We ran optB88-vdW//rev-vdW-DF2 on TiCl₃(a) → TiCl₂(a) + Cl(a) on TiN(100)-N/Ti (remark: the same calculation in rev-vdW-DF2 missed its lab check) and found that its activation energy from the adsorbed reactant is 0.87 eV. We ran DD-RSH-CAM on a Tiᵢ center in cubic CaF₂ in Fm3̄m, #225 and found that its nearest-neighbor Ti-F distance (charge state +2) is 2.18 angstrom, its nearest-neighbor Ti-F distance (charge state +1) is 2.27 angstrom and its nearest-neighbor Ti-F distance (charge state 0) is 2.33 angstrom. When a single Hf atom on unsupported monolayer hexagonal BN with a six-atom ring hole passivated by 6 H, one per rim atom (adsorption site, 72-atom periodic sheet) is calculated with HSE06+rVV10 on r2SCAN+rVV10 geometries, the highest occupied level relative to vacuum on the atom side is -4.08 eV and the bottom empty electronic level, measured from the vacuum level on the side where the atom sits is -2.25 eV. We ran PBEsol (partly with r2SCAN force constants) + T-matrix and Boltzmann transport on an O_N center in β-Si₃N₄ in P6₃/m, #176 (site: N 2c (3-fold axis), charge state: -1, 1E20 defects/cc, w/o free-carrier scattering) (remark: the same calculation in r2SCAN missed its lab check on dopants that give free carriers; the defect's scattering is probably a little low; this method makes the pure crystal's conductivity far too high) and found that its mode-averaged phonon-defect scattering rate at 2 THz with only the interatomic force constants (IFCs) perturbed is 0.63 ns⁻¹, its mode-averaged phonon-defect scattering rate at 3 THz with only the interatomic force constants (IFCs) perturbed is 6.7 ns⁻¹, its mode-averaged phonon-defect scattering rate at 4 THz with only the interatomic force constants (IFCs) perturbed is 8.9 ns⁻¹, its mode-averaged phonon-defect scattering rate at 6 THz with only the interatomic force constants (IFCs) perturbed is 140 ns⁻¹, its mode-averaged phonon-defect scattering rate at 8 THz with only the interatomic force constants (IFCs) perturbed is 130 ns⁻¹ and its mode-averaged phonon-defect scattering rate at 12 THz with only the interatomic force constants (IFCs) perturbed is 130 ns⁻¹. When the electron-impact fragmentation of CHBr gas into the cation CBr⁺ and the atomic anion H⁻ is calculated with CCSD(T)//ωB97X-D3(BJ) (remark: not checked against measurements; a ground state's spin is unsure; spin-contaminated), the thermodynamic threshold (T = 0 K) is 11.28 eV. We ran PBE0-D3(BJ)//ωB97X-D3(BJ) on the reactant complex of the gas-phase abstraction Pt(CH3)3Cp + OH → Pt(CH2)(CH3)2Cp + H2O (calculated as a doublet) (remark: not checked against measurements) and found that its H(298 K) − ΣH(free reactants, 298 K) is -16.1 kJ/mol. When tetragonal (P42/nmc) Hf0.5Zr0.5O2 with S on 6.25% of the anion sites (stress-free, one quasi-random Hf16Zr16O60S4 cell) is calculated with DFT (LDA) (remark: the same calculation in r2SCAN+rVV10 missed its lab check; the tetragonal cell is distorted, and is tetragonal only on average), the mean strain-clamped static permittivity, electronic plus ionic is 31.6, the minimum principal static dielectric constant (clamped, constant strain) is 22.1, the intermediate principal static κ at fixed strain is 35.6 and the largest principal static εr at constant strain is 37.2. When a V_Sn center in rutile SnO₂ (charge -2, spin 1, about Ci symmetry, nucleus: O with 2 Sn at 2.07 to 2.10 Å, with the most spin, mean of 2 alike) is calculated with hybrid DFT (HSE06) (remark: this charge is never the stable one), the smallest-magnitude principal value of the ¹⁷O hyperfine tensor is 40.6 MHz, the ¹⁷O principal hyperfine coupling constant (middle by magnitude) is 42.5 MHz, the largest-magnitude principal value of the ¹⁷O hyperfine tensor is -159 MHz and the core-polarization contribution to the ¹⁷O isotropic hyperfine coupling constant is 57.4 MHz.